Calculated properties

- wurtzite AlN (P63mc), B on Al's site next to Li on Al's site, charge 0, spin 1, about C1 symmetry, nucleus: N with 3 Al at 1.89 to 1.90 Å and 1 Li at 2.27 Å, 3.46 Å from the atom with the most spin: r2SCAN on HSE06 geometries (remark: in a test radical the isotropic part was over 25% off the all-electron value) a<sub>iso</sub>(¹⁴N) 19.5 MHz, dipolar hyperfine coupling T of ¹⁴N (A∥ = A<sub>iso</sub> + 2T) 15.5 MHz
- unsupported 6-cation-layer ZrO<sub>2</sub> (001) slab cleaved from the monoclinic P21/c phase, 1 Sn_Zr in a bare 2×1 cell of 54 Å², dopants in the first subsurface cation layer: r2SCAN on r2SCAN+rVV10 geometries (remark: not checked against measurements) solution energy (taking up rutile SnO2 and giving off monoclinic ZrO2) 0.314 eV per Sn, doping-induced change in the vacuum level difference (dopant-side surface minus opposite surface) 0.13 eV
- hafnium zirconate (HfZrO<sub>4</sub>) (Pc), fluorine-titanium pair (F<sub>O</sub>–Ti<sub>Hf</sub>), polar o-phase, (001) planes stacked Hf/Zr/Hf/Zr, q = +1, O site with 2 × d(Hf–O) of 2.04–2.13 Å and 1 × d(Zr–O) of 2.17 Å: r2SCAN (remark: such values missed their lab check) initial-state shift in O 1s core-electron binding energy (ΔCEBE) from its perfect-crystal value, for a single atom 1.9 Å from the defect center 0.30 eV, initial-state shift in O 1s core-electron binding energy (ΔCEBE) from its perfect-crystal value, for a single atom 2.0 Å from the defect center 0.53 eV, initial-state shift in O 1s core-electron binding energy (ΔCEBE) from its perfect-crystal value, for a single atom 2.1 Å from the defect center 0.32 eV, initial-state shift in O 1s core-electron binding energy (ΔCEBE) from its perfect-crystal value, for a single atom 2.5 Å from the defect center 0.14 eV, initial-state shift in O 1s core-electron binding energy (ΔCEBE) from its perfect-crystal value, for a single atom 3.0 Å from the defect center 0.15 eV, initial-state O 1s core-level binding-energy shift relative to the perfect crystal (single atom 3.1 Å from the defect center, lower value of the 2 inequivalent sites at that distance) 0.00 eV
- AlGaSb<sub>2</sub> (P-4m2), substitutional tantalum impurity at the aluminum site, alloy with ordered site occupancies: r2SCAN+rVV10 (remark: the spin is unsure) number of singly occupied orbitals in the +1 charge state 1, number of singly occupied orbitals in the 0 charge state 2, local magnetic moment on the Ta atom in charge state +1, within its PAW sphere 0.66 μ_B, local magnetic moment on the Ta atom in charge state 0, within its PAW sphere 1.19 μ_B
- the aqueous conversion of [Ba(C6H5O7)(H2O)5]⁻ (distorted dodecahedral, singlet, ligand bound by 1 alcohol OH and 2 carboxyl O, protonated at coordinated alcohol O) to [Ba(C6H5O7)(H2O)4]⁻ (capped trigonal prismatic, singlet, ligand bound by 1 alcohol OH and 2 carboxyl O, protonated at coordinated alcohol O), balanced by liquid water; ligand, in any protonation state: citrate: LC-ωPBE-D3(BJ)/SMD//B3LYP-D4 with no outer waters (remark: not checked against measurements) Gibbs energy change under standard-state conditions at 25 °C 1.3 kJ mol⁻¹
- bixbyite diindium trioxide, substitutional selenium impurity at the oxygen site, total spin moment of 1 μB in the +1 charge state and 0 μB in the 0 charge state: HISS (remark: one charge is never the lowest (negative U); the host also self-traps holes; such values missed their lab check) photoluminescence linewidth at 0 K for recombination of a valence-band hole with the defect in charge state 0 0.36 eV
- a free-standing (001) film of 6 cation layers cut from polar orthorhombic (Pca21) HfO2, polar axis c, 1×2 cell, with 2 × (OH⁻ added on the positive face and H⁺ added on the negative face), doped with 2 N for O and 1 O vacancy per 52 Å² cell, dopants in the outermost cation layer at the polarization's negative face: r2SCAN+rVV10 (remark: not checked against measurements) shortest distance from O vacancy to N 2.43 Å, N–N nearest-neighbour separation 3.30 Å, average change in bond vectors far from the dopants 0.01 Å
- carborundum (SiC) (F-43m), V on Si's site at the C core of the 30° Shockley partial, Burgers vector 1/6⟨112⟩, line along ⟨110⟩, glide plane (111), core structure: glide set, with its core atoms paired along the line, one defect per 12.3 Å of line: HSE06 on r2SCAN geometries (remark: not checked against measurements) thermodynamically stable defect charge state at the core, midgap Fermi level 0.00 e, most stable charge state in the bulk with the Fermi level at mid-gap 1 e, Fermi level above the bulk VBM at which the defect at the core changes between charge states +1 and 0 0.79 eV, Fermi level above the bulk VBM at which the defect at the core changes between charge states 0 and -1 1.93 eV, bulk defect level (+1/0) above E<sub>v</sub> 1.16 eV, bulk defect level (0/-1) above E<sub>v</sub> 2.08 eV
- CH<sub>2</sub>CHCHCH<sub>2</sub> overlayer on Ir(100), A = 1.19 nm²: r2SCAN+rVV10//rev-vdW-DF2 (remark: a forced packing, past saturation) average E<sub>ads</sub> at 4.2 adsorbates/nm², negative for exothermic adsorption -2.46 eV
- (101)-oriented alpha-cristobalite SiO<sub>2</sub> with a silanol number of 4.9 OH/nm2 (all single silanols), reaction O-Si(SiCl3)Cl2* + H2O → O-SiCl2(OH)* + SiHCl3 (co-reactant's ligand exchange; following O-H* + Si2Cl6 → O-Si(SiCl3)Cl2* + HCl; the grafted Si is bonded to one O of the surface; SiCl3 = trichlorosilyl), simulation cell of area 1.63 nm²: HSE06-D3(BJ)//r2SCAN+rVV10 with a ωB97M-V cluster correction (remark: not checked against measurements) ΔE<sub>ads</sub> of the pre-reaction complex (negative when bound) -0.68 eV
- elementary step Rh(hfac)(CO)<sub>2</sub>* → Rh(hfac)(CO)* + CO* on B-precovered Rh(211) (11.2 B/nm²), 1.78 nm² cell, hfac: hexafluoroacetylacetonate: rev-vdW-DF2 (remark: this method missed its lab check on clean surfaces' barriers; it binds differently on the clean surface) transition-state destabilization relative to the clean surface, both energies referenced to the gas (positive = less stable) 0.64 eV
- a-In-Ga-O (cation ratio In:Ga = 1:1), In atom (with a share of the trapped electrons; neighbours O at 2.07, 2.17, 2.48 and 2.62 Å; nearest metal In at 2.73 Å; 2.67 Å from the defect) at interstitial H (charge -1; as a hydroxyl; nearest metals Ga at 2.4 Å, Ga at 2.6 Å, Ga at 2.6 Å, In at 2.7 Å and In at 3.4 Å): r2SCAN ΔSCF (remark: not checked against measurements; a learned potential made the glass; metals trap two of the electrons, and in HSE06 such forms are almost never as stable as charge +1; without the cell's charged background, about 0.2 eV higher per unit of positive charge) In 3d core-level binding energy shift relative to the In average in the defect-free film -0.27 eV
- reaction NiCp(NO)* → Ni(Cp)* + NO* on Al/Ni-terminated NiAl(110) precovered with 12.8 Al per nm², A = 0.94 nm²: optB88-vdW//rev-vdW-DF2 (remark: the same calculation in rev-vdW-DF2 missed its lab check on clean surfaces' barriers; the surface itself rearranges; it binds differently on the clean surface) transition-state destabilization relative to the clean surface, both energies referenced to the gas (positive = less stable) -1.22 eV
- NiSi (Pnma), Nb on Ni's site: RPBE on r2SCAN geometries (remark: not checked against measurements) solution energy of Nb relative to bulk Nb and bulk Ni 1.65 eV
- niobium trialuminide (NbAl<sub>3</sub>) (I4/mmm), D0₂₂ structure, compressive loading in the [001] direction, remaining stresses relaxed: r2SCAN compressive Cauchy stress at a compressive strain of 12% 33.9 GPa, compressive Cauchy stress at a compressive strain of 14% 35.8 GPa, compressive Cauchy stress at a compressive strain of 16% 34.9 GPa
- P2O5-SiO2 glass with an atomic ratio Si:P of 8:1 (model composition Si<sub>32</sub>P<sub>4</sub>O<sub>74</sub>), reaction Si-O + H2S → Si-SH + H-O of one molecule with one Si-O bond, transition structure for scission of a representative 1.62 Å bond in a 141° Si–O–Si bridge, target Si bound to 4 O, departing O to 2 Si: r2SCAN+rVV10 (remark: the glass is a bond-switching model; other bonds change too) net Bader charge of the silicon atom under attack 3.21 e, net atomic charge of the leaving O from Bader analysis -1.49 e, net Bader charge on the reacting molecule's S -0.45 e, AIM charge on the hydrogen atom being transferred 0.46 e
- amorphous Ga-Zn oxide (Ga:Zn = 1:2), Zn atom (bonded to 4 O; 3.38 Å from the defect) at interstitial H (charge -1; as H on metal; nearest metals Zn at 1.7 Å, Ga at 1.8 Å, Ga at 2.7 Å, Zn at 2.8 Å and Zn at 3.0 Å): HSE06 on r2SCAN geometries (remark: such values missed their lab check; a learned potential made the glass; usually not the lowest form at this charge; includes a lasting rearrangement of the glass) ⁶⁷Zn C_Q 15.0 MHz
- HBr adsorbed on fluorinated monoclinic ZrO<sub>2</sub>(001) with 7.5 bridging F per nm², coverage 0.93 per nm², reacted: split into Br (on Zr) and H (on O), 1 Br-H bond opened: ωB97M-V//r2SCAN+rVV10 (remark: not checked against measurements; other products may be lower) reactive adsorption energy E<sub>ads</sub> vs. gas-phase adsorbate (more negative = stronger binding) -1.38 eV
- Zr(cyclo[C(CH3)CHCCHCH])(CH3O)(MeCp)(CH3) adsorbed on Al-terminated D023-ZrAl3(110): rev-vdW-DF2 net atoms-in-molecules (AIM) charge of the adsorbate -1.03 e, work function shift on adsorption at 1 adsorbate per 2.45 nm² -0.45 eV, harmonic ν<sub>max</sub> of the adsorbate 3155 cm^-1
- H-terminated Si(100)-(2×1) with one H per dimer atom, reaction Si-H* + Ge(NMe2)4 → Si-Ge(NMe2)3* + HNMe2 (ligand exchange on a hydrogen-ended surface), simulation cell of area 1.18 nm²: r2SCAN+rVV10 (remark: its k-points omit Γ, so the gap may be too wide) top of the slab's occupied states referenced to vacuum before the step -5.26 eV, vacuum-referenced LUMO level of the slab prior to the reaction -3.56 eV, vacuum-aligned highest occupied eigenvalue of the slab in the final state without any gas-phase product -4.75 eV, E<sub>LUMO</sub> − E<sub>vac</sub> of the slab after reaction, with any gaseous byproduct removed -3.27 eV
- organosilicate glass (SiCOH) with one methyl group to three Si (modelled as Si30C10O55H30), reaction Si-O + H2S → Si-SH + H-O of one molecule with one Si-O bond, at one 1.62 Å bond picked for a low transition state, with the attacked Si bonded to 4 O, and the leaving O to 2 Si at an angle of 122° to the bond: r2SCAN on r2SCAN+rVV10 geometries (remark: not checked against measurements; the glass is a bond-switching model) energy of the pre-reaction complex relative to the gas-phase molecule and the bare glass -0.21 eV
- cobalt metal (Co) (Fm-3m), C-C pair (interstitial C), 108-site cell, pair separation 2.68 Å, 2 common host neighbours, 6 Co neighbours for each C: RPBE on rescaled r2SCAN geometries (remark: not checked against measurements) E<sub>b</sub> (positive if bound) -0.092 eV
- an adatom of Ni on free-standing monolayer 2H-WTe2: r2SCAN+rVV10 (remark: the same atoms are lower as another defect; not checked against measurements) neutral defect formation energy referenced to fcc Ni 2.05 eV
- V_Ga–2H near the a-Al<sub>2</sub>O<sub>3</sub>/a-InGaZnO<sub>4</sub> interface, within non-crystalline InGaZnO<sub>4</sub>, 2.2 Å from interface no. 1: r2SCAN (remark: one site in one model; includes a wider rearrangement of the stack; not checked against measurements) E<sub>b</sub> relative to 2 free H atoms (positive if bound), at fixed charge q = +3 8.49 eV, E<sub>b</sub> relative to 2 free H atoms (positive if bound), at fixed charge q = +2 8.46 eV, E<sub>b</sub> relative to 2 free H atoms (positive if bound), at fixed charge q = +1 8.80 eV, E<sub>b</sub> relative to 2 free H atoms (positive if bound), at fixed charge q = 0 8.69 eV
- hexagonal gallium mononitride, lithium-vacancy pair (Li<sub>Ga</sub>–V<sub>N</sub>), charge 0, spin 1/2, about Cs symmetry, nucleus: Ga with 3 N at 1.89 to 1.90 Å, 3.47 Å from the atom with the most spin: PBEsol on HSE06 geometries (remark: this charge is never the stable one; the isotropic part lacks core polarization) A<sub>iso</sub>(⁶⁹Ga) 83.5 MHz, anisotropic part (A∥ − a<sub>iso</sub>)/2 of the ⁶⁹Ga hyperfine interaction 27.0 MHz
- bare molybdenum (110) substrate, band of the in-plane vibration of H bonded to three Mo (mixed with the up-and-down vibration of H bonded to three Mo; the higher in wavenumber of 2 such; one mode per cell) at the reacting site before the step OMe* + H* → MeOH (earlier: MeOH dissociates at a bond to H), simulation cell of 1.1 nm²: rev-vdW-DF2 (remark: not checked against measurements) IR intensity per cell with the field normal to the surface 0.3 km/mol
- the reaction NiCp(NO)(g) + 5 HCOOH(g) → Ni(s) + 10 CO(g) + 15/2 H2(g) + NO(g): ωB97M-V with measured sublimation enthalpies (remark: this method missed its lab check) enthalpy change of the reaction at 298 K 6.71 eV
- added Nb atom in a-Zr<sub>41</sub>Si<sub>11</sub>N<sub>48</sub>, initial guess: largest voids, structure relaxed, mean across sites: RPBE on r2SCAN geometries (remark: the same calculation in r2SCAN missed its lab check; a learned potential made the glass; some hops end in hardly any well; the glass settled further at some sites; single hops understate the barrier to diffusion) lowest single-hop migration barrier 1.08 eV
- strontium titanium trioxide (SrTiO<sub>3</sub>) (Pm-3m), cleavage on the (111) plane, cubic perovskite, stepped cleavage in a 5.52 × 9.57 Å surface cell: PBEsol on rescaled r2SCAN geometries (remark: not checked against measurements; in r2SCAN the structure is unstable, or nearly so, even before it's strained; may depend on the slab's thickness) relaxed W<sub>sep</sub> (two-surface total, lowest-energy r2SCAN geometry found) 2.62 J/m2
- a-In-Ga-O (cation ratio In:Ga = 1:2), O atom (of a hydroxyl; neighbours Ga at 1.98 Å (which has 5 O), In at 2.16 Å (6 O), In at 2.51 Å (7 O); H at 1.002 Å; 1.0 Å from the defect) at interstitial H (charge +1; as a hydroxyl; nearest metals Ga at 2.3 Å, Ga at 2.4 Å, In at 2.5 Å, Ga at 3.0 Å and In at 3.0 Å): r2SCAN with a full core hole (remark: such values missed their lab check; a learned potential made the glass) O K-edge absorption onset shift relative to the same atom without the defect 1.76 eV, O K-edge absorption centroid shift relative to the same atom without the defect 0.99 eV
- a-Ga-Zn-O (cation ratio Ga:Zn = 2:1), O atom (bonded to 3 Ga; 3.36 Å from the defect) at interstitial H (charge -1; as H on metal; nearest metals Ga at 1.6 Å, Ga at 2.5 Å, Ga at 2.9 Å, Ga at 3.0 Å and Ga at 3.2 Å): LAK on r2SCAN geometries (remark: such values missed their lab check; a learned potential made the glass; usually not the lowest form at this charge) ¹⁷O quadrupolar coupling constant C_Q 5.73 MHz
- zinc-blende indium monophosphide (F-43m), beryllium-oxygen pair (Be<sub>In</sub>–O<sub>P</sub>), charge +2, Cs symmetry, atom: the defect's Be, with 1 O and 2 P as neighbours: r2SCAN Einstein frequency along the stiffest axis (all other atoms fixed) 825 cm^-1, single-atom vibrational frequency along the axis of intermediate stiffness with all other atoms frozen 524 cm^-1, lowest vibrational wavenumber from the single-atom partial Hessian (all other atoms frozen) 356 cm^-1